Simulation summary

When trimolybdenum silicide (Mo₃Si) in Pm3̄n, cubic (Cr3Si-type structure, in shear on (001) along [110], other stresses relaxed) is calculated with RPBE, the true shear stress τ at γ = 21% is 18.4 GPa, the true shear stress τ at γ = 24.5% is 19.7 GPa, the true shear stress τ at γ = 28% is 20.2 GPa and the true shear stress τ at γ = 31.5% is 19.5 GPa.
When atomic H on the (110) facet of NiAl terminated by both Al and Ni, precovered with 6.4 NH per square nanometre (0.94 nm² cell) is calculated with optB88-vdW//rev-vdW-DF2 (remark: the same calculation in rev-vdW-DF2 missed its lab check on clean surfaces), the ΔE_form, H₂(g) reference is -0.31 eV and the E_ads − E_ads(clean surface), positive if weaker is -0.06 eV.
When a N_O-Si_La pair in hexagonal lanthanum oxide (charge -2, on the O site with 6 La at 2.73 Å) is calculated with r2SCAN, the Q_La (Bader, single atom at r = 4.1 Å from the defect centre) is 2.05 e, the Q_O (Bader, single atom at r = 4.2 Å from the defect centre) is -1.36 e, the mean Bader charge on 2 O atoms at 4.3 Å from the defect centre is -1.37 e and the Q_La (Bader, single atom at r = 5.8 Å from the defect centre) is 2.07 e.
We ran r²SCAN+rVV10 on polar orthorhombic (Pca21) Hf₀.₅Zr₀.₅O₂ ((011) film at -3% biaxial strain, one quasi-random Hf16Zr16O64 cell, lowest unconstrained path found for polarization reversal in 32 formula units) and found that its transition-state cell volume normalized per cation site is 32.92 Å^3 and its calculated energy gap (at the transition state) is 4.3 eV.
We ran rev-vdW-DF2 on the band of the bend of SiH bonded to Ge and two Si (2 modes per cell) beside the reacting site before the step B2H6(g) → BH3* + BH3(g) (at two bonded surface atoms (bare Ge and bare Ge)) on otherwise H-covered Si(110) (1.3 nm² cell) (remark: not checked against measurements) and found that its IIR per cell (E ⊥ surface) is 1.3 km/mol.
We ran PBEsol on HSE06 geometries on a C_O-Sr_Zr pair in monoclinic zirconia (charge -1, spin 1/2, on the O site with 3 Zr at a mean 2.09 Å, about C1 symmetry, nucleus: Zr with 7 O at 2.05 to 2.27 Å, 3.13 Å from the atom with the most spin) (remark: the isotropic part lacks core polarization) and found that its anisotropic component (A∥ − A_iso)/2 of the ⁹¹Zr hyperfine tensor is -2.38 MHz.
We ran LAK on r²SCAN geometries on an O atom (bonded to 2 Ga and 1 Zn; 3.79 Å from the defect) at interstitial H (charge -1; as H on metal; nearest metals Ga at 1.6 Å, Ga at 1.6 Å, Ga at 2.9 Å, Ga at 3.0 Å and Ga at 3.3 Å) in amorphous Ga-Zn oxide (Ga:Zn = 5:1) (remark: such values missed their lab check; a learned potential made the glass; usually not the lowest form at this charge) and found that its electric quadrupole coupling constant C_Q of the O-17 nucleus is 4.85 MHz.
When a C_As-O_As pair in aluminum arsenide (AlAs) (charge 0, Cs symmetry, local vibrational mode: the 11th highest of 12 found about its light atoms, in a phonon gap) is calculated with r2SCAN (remark: its lab check passed, but had no case like this; further local modes may be missing), the harmonic vibrational frequency is 242 cm-1 and the harmonic wavenumber after ¹⁶O → ¹⁸O isotopic substitution of the defect's oxygen is 241 cm-1.
When gaseous In(CH3N(CH3)NH)F2 is calculated with ωB97X-D3(BJ), the μ_tot is 4.46 D.
We ran r²SCAN with HSE06 band edges on Cu_Mg in ordered Mg₀.₅Zn₀.₅O in Pmc2₁, orthorhombic (an ordered alloy) (remark: such peaks were too low in GaN; this method missed its lab check on levels) and found that its vertical emission energy for radiative electron capture by the +1 state is 1.89 eV.
When Ga_N in tantalum nitride (TaN) in P6̄m2, hexagonal is calculated with RPBE on r²SCAN geometries (remark: not checked against measurements; may not be converged with the cell's size), the Ga impurity formation energy, referenced to bulk Ga and N₂ is 7.64 eV.
We ran BEEF-vdW on rev-vdW-DF2 geometries on an ordered monolayer of the phosphonic acid C10H6F17O3P (R-PO(OH)2 → RPO3H* + H*, R = 1H,1H,2H,2H-perfluorodecyl, H* on a surface anion) on pristine (101̄0) surface of wurtzite ZnO (1.99 molecules per nm², 1 per cell) (remark: not checked against measurements) and found that its reaction energy per molecule relative to the uncoated surface and gas-phase molecules (negative = favorable) is -3.64 eV.
We ran r²SCAN+rVV10 on the reaction Sn-O + NH3 → Sn-NH2 + H-O of one molecule with one Sn-O bond in non-crystalline SnO₂ (at one 2.12 Å bond picked as typical, with the attacked Sn bonded to 6 O, and the leaving O to 4 Sn at angles of 95°, 100° and 117° to the bond) (remark: not checked against measurements; a learned potential made the glass; other bonds change too; the search is unsure in glasses with a metal) and found that its ΔE(free molecule + empty glass → pre-reaction complex) is 1.71 eV.
When thermal ALD of CuAl on Al/Cu-terminated η2-CuAl(001) (axes b < c < a) from [Cu(iPr-amd)]2, then Al(N(CH3)2)3, then H2 (doses: 10 Pa for 2 s then 100 Pa for 10 s then 100 Pa for 10 s, with 5 s purges, iPr-amd: N,N'-diisopropylacetamidinate) is calculated with a mean-field microkinetic model on rev-vdW-DF2 (worse than guessing on published processes) (remark: this model missed its lab check; growth from the precursor alone may be false; the precursor already loosens a ligand as it lands; the model has no sink for the precursor's carbon, so any that stays limits growth; no growth of CuAl; that may be false, as this functional puts deposition too far uphill; the co-reactant alone keeps depositing its own metal; not yet steady; a gap in growth may be false, as a full layer can jam in the model), the net Al atom uptake per ALD cycle at 100 °C is 0.022 atoms/nm² and the net Cu atom uptake per ALD cycle at 100 °C is 0.013 atoms/nm².
We ran r²SCAN+rVV10//rev-vdW-DF2 on the H adatom on N(CH₃)₂-precovered, Al-terminated Al₃Ti(110) (3.6 N(CH₃)₂ per nm²) (1.4 nm² cell) (remark: the same calculation in rev-vdW-DF2 missed its lab check on clean surfaces) and found that its ΔE_form, H₂(g) reference is -0.40 eV and its E_ads − E_ads(clean surface), positive if weaker is -0.22 eV.
When an O atom (bonded to 3 In at 2.05 to 2.16 Å) in amorphous oxide with a metal composition of In:Ga:Zn = 5:1:3 (defect-free, quenched sample 6) is calculated with LAK on r²SCAN geometries (remark: such values missed their lab check; a learned potential made the glass), the electric quadrupole coupling constant C_Q of the O-17 nucleus is 5.13 MHz.
When a bilayer of α-In2Se3-type Al2Se3 (fourfold side down) on α-In2Se3-type Al2Se3 (fourfold side up) in AcBbA BaAcB stacking (sites lettered from the bottom, anions in capitals) is calculated with rev-vdW-DF2 (remark: not checked against measurements), the in-plane rigid-layer mode frequency is 12.5 cm-1 and the layer-breathing phonon frequency with the layers treated as rigid is 26.3 cm-1.
When the ligand-exchange pathway from SiH₂I₂ + TiCl₄ to SiHClI₂ + TiHCl₃ in the gas phase is calculated with ωB97M-V//ωB97X-D3(BJ) (remark: not checked against measurements), the ΔrH(298 K) is 71.6 kJ mol⁻¹, the ΔG_rxn (100 °C, 1 bar) is 63.8 kJ mol⁻¹, the ΔG_rxn (200 °C, 1 bar) is 61.7 kJ mol⁻¹, the ΔG_rxn (300 °C, 1 bar) is 59.6 kJ mol⁻¹ and the ΔG_rxn (400 °C, 1 bar) is 57.5 kJ mol⁻¹.
We ran PBEsol on HSE06 geometries on La on Zr's site next to interstitial H in ZrSiO4 in I41/amd (charge +2, spin 1, about C1 symmetry, nucleus: O with 1 Si at 1.64 Å and 1 Zr at 2.09 Å, 6.8 Å from the atom with the most spin) (remark: the defect's images may have set the spin's place) and found that its ¹⁷O isotropic hyperfine coupling constant is -20.2 MHz, its anisotropic part b of the ¹⁷O hyperfine interaction (A∥ = a_iso + 2b) is -33.1 MHz, its ¹⁷O CQ is -5.99 MHz and its Voronoi spin population of the atom is 0.419 electrons.
We ran LDA on rock salt GaN with Li on 2.08% of the cation sites and Si on 4.17% of the cation sites (stress-free, one quasi-random Ga45Si2LiN48 cell) (remark: the same calculation in r2SCAN+rVV10 missed its lab check) and found that its energy relative to the wurtzite phase is 829.1 meV per formula unit.
We ran PBEsol ΔSCF on r²SCAN+rVV10 geometries on an Al atom (in C4H10AlO; bonded to O and C, and to 2 N and Ga of the surface) of reacted AlMe2(OiPr) (split into C4H10AlO (on Ga and N) and CH3 (on Ga)) on pristine GaN(101̄0) (coverage 1.01 per nm²) (remark: not checked against measurements; other products may be lower) and found that its Al 2p3/2 binding energy shift vs. gaseous dimethylaluminum isopropoxide (reference Al bonded to O and 2 C) is -0.57 eV.
We ran HSE06 on Ge on Al's site next to Y on Al's site in wurtzite AlN in P63mc (charge 0, spin 1/2, about C1 symmetry, nucleus: Al with 4 N at 1.87 to 1.89 Å, 3.17 Å from the atom with the most spin) (remark: this charge is never the stable one) and found that its e²qQ/h of ²⁷Al is 1.64 MHz, its η_EFG is 0.29, its Voronoi spin population of the atom is 0.014 electrons, its integrated s spin density inside the atomic PAW sphere is 0.003 electrons, its PAW-sphere p spin population of the atom is 0.004 electrons and its d-projected spin magnetization within the atom's PAW sphere is 0.002 electrons.
When a lone Ru atom adsorbed on Pt(111) with both in-plane lattice constants expanded by 1.5% is calculated with PBEsol (remark: the same calculation in r2SCAN+rVV10 missed its lab check on metal adatoms), the atomic adsorption energy with respect to the isolated atom (negative means binding) is -5.542 eV.
We ran PBEsol ΔSCF on r²SCAN+rVV10 geometries on a C atom (in C2H6Al; bonded to 3 H and Al; one of 2 alike) of the adsorbed product of the step O-H* + AlMe3 → O-AlMe2* + CH4 on α-quartz SiO₂(101̄0) (vicinal silanol density 7.6 nm⁻²) (coverage 0.76 per nm²) (remark: its lab check passed, but had no case like this; the product may have lower forms) and found that its C 1s BE (vs. E_vac of the adsorbate-free surface, one-point calibration to experiment) is 288.64 eV.
We ran r2SCAN on molybdenum interstitial in amorphous SrTiO₃ (charge +2, Fermi level at mid-gap, mean over cells' lowest sites) (remark: not checked against measurements; a learned potential made the glass; charge or spin leaves the guest in some cells) and found that its solution energy referenced to bulk Mo is 0.55 eV and its E_sol vs. isolated Mo atom is -5.06 eV.
When the band of the rock of CH3 bonded to N (the 3rd highest in wavenumber of 4 such; one mode per cell) at the reacting site before the step NMe2* → MeN=CH2* + H* (earlier: NMe2 is adsorbed alone) on clean (110) surface of molybdenum (1.1 nm² cell) is calculated with rev-vdW-DF2 (remark: such values missed their lab check in r2SCAN+rVV10), the harmonic frequency is 1040 cm-1.
We ran HSE06 on a Lu_Hf-Nb_Hf pair in m-hafnium oxide (charge +1, spin 1/2, about C1 symmetry, nucleus: Lu with 7 O at 2.15 to 2.33 Å, part of the defect, 2.33 Å from the atom with the most spin) and found that its Voronoi spin population of the atom is -0.003 electrons, its integrated s spin density inside the atomic PAW sphere is -0.001 electrons, its PAW-sphere p spin population of the atom is -0.001 electrons, its d-projected spin magnetization within the atom's PAW sphere is -0.006 electrons and its f-orbital spin population in the atom's PAW sphere is 0.002 electrons.
We ran ωB97M-V//ωB97X-D3(BJ) on the ligand-exchange pathway from TaI₅ + TiCl₄ to TaClI₄ + TiCl₃I in the gas phase and found that its Eckart tunneling coefficient of the highest-lying transition state at 100 °C is 1, its Eckart tunneling coefficient of the highest-lying transition state at 200 °C is 1, its Eckart tunneling coefficient of the highest-lying transition state at 300 °C is 1 and its Eckart tunneling coefficient of the highest-lying transition state at 400 °C is 1.
We ran PBEsol on the band of the symmetric N-H stretch of weakly hydrogen-bonded NH2 bonded to Hf and Si (one mode per cell) at the reacting site before the step N-HfCl3* + N2H4 → N-HfCl2(NHNH2)* + HCl (earlier: HfCl4 binds at N-H and loses Cl as HCl) on (0001) surface of β-Si₃N₄ bearing 6.0 NH₂ and 6.0 NH per square nanometer (1.5 nm² cell) (remark: not checked against measurements; rough, from few k-points) and found that its in-plane infrared intensity Ix + Iy per cell is 200 km/mol.
We ran r2SCAN on an O vacancy in the near-interface region of amorphous Al₂O₃ on (001)-oriented bixbyite In₂O₃ (4.8 Å into the bixbyite In2O3 from interface 2, at a site bonded to 4 In) (remark: one site in one model; shallow levels aren't counted) and found that its stable charge state with the Fermi level at the valence band maximum of bixbyite In₂O₃ is 2 e and its equilibrium charge state (EF at the CBM of bixbyite-type In₂O₃) is 1 e.
When the metal with the most spin at an O vacancy holding one H (charge 0; with one electron trapped on metals) in amorphous oxide of Ga and Zn in the atomic ratio 1:5 is calculated with r2SCAN (remark: not checked against measurements; a learned potential made the glass; this method's Ga and In couplings were 30 to 70% too small in two measured radicals; the isotropic part lacks core polarization; such forms are almost never the stable ones; some sites may ionize in a larger cell; some sites aren't minima in HSE06), the mean ⁶⁹Ga Fermi-contact hyperfine coupling across 13 sites where that is Ga is 1849 MHz, the lowest ⁶⁹Ga Fermi-contact hyperfine coupling across 13 sites where that is Ga is 806 MHz, the highest ⁶⁹Ga Fermi-contact hyperfine coupling across 13 sites where that is Ga is 3368 MHz and the 1σ scatter of the ⁶⁹Ga Fermi contact term A_iso across 13 sites where that is Ga is 754 MHz.
When S-segregated Ru(0001)/3C-SiC(111) coincidence interface, Si-terminated (one solute atom per 0.76 nm², matched at 4:3 surface cells, rotated by 30°, SiC strained by 1.4% and 1.4%) is calculated with r2SCAN (remark: not checked against measurements; an idealized interface, with no sites tried inside the SiC), the solute segregation energy to the lowest-energy site from a substitutional site in bulk Ru (negative if bound) is -1.30 eV.